1. ordered IrGa$_{0.2}$Al$_{0.8}$ [#123], neutral Ga$_{\mathrm{Ir}}$ (site 1 of 3), 40-atom cell: DFT-HSE06 density of states within about 0.4 eV of the Fermi energy 0.235 states/eV per atom